## Sn3S4Se2, sheet, +1.5% biaxial strain in its plane
PBEsol results
E_vac − E_VBM: 6.28 eV

## tetragonal Al5SiS4 (space group I4/m)
HSE06 results
density of electronic states g(E) within roughly 0.2 eV on either side of the Fermi level: 0.209 states/eV per atom

## monoclinic Mo6C5 (space group C2/m)
HSE06 results
volume per atom: 11.2 A^3/atom

## CuAsN2 (space group I-42d), on the lattice of CuPN2
vdW-DF2 results
c33: 288.6 GPa
c44: 48.95 GPa
Hill-averaged Poisson ratio: 0.423
longitudinal acoustic velocity (polycrystalline average): 7.002 km/s
S-wave velocity of the polycrystalline material: 2.556 km/s
Debye characteristic temperature from elastic data: 396.8 K

## orthorhombic WYO4 (space group Cmmm)
LDA results
volume per atom: 12.6 A^3/atom

## GeH2Cl2 (space group C2/m)
r2SCAN+rVV10 results
remark: doubtful
hole effective mass (harmonic mean over directions): 3.520 m_0

## tetragonal PbZnCdMgS4 (space group I-4)
PBEsol results
heat of formation: -0.76 eV atom⁻¹

## hexagonal PdBaO3 (space group P63/mmc)
MACE-MPA-0 (machine-learned potential) results
lowest Γ-point phonon frequency excluding acoustic modes (imaginary reported as negative): -76.29 cm^-1

## trigonal Zn3PbSSe3 (space group P3m1)
MS0 results
conduction-band effective mass: 0.83 m_0

## tetragonal Cd2GeTe4 (space group I-42m)
MACE-MPA-0 (machine-learned potential) results
incompressibility: 19 GPa

## cubic FeTi7N2 (space group Fm-3m)
MACE-MPA-0 (machine-learned potential) results
remark: not the ground state
heat of formation: -0.74 eV atom⁻¹

## rhombohedral ZrS2 (space group R-3m)
HSE06+D3(BJ) results
calculated band gap Eg: 1.58 eV
expt.: ZrS2 (P-3m1): band gap = 1.82 eV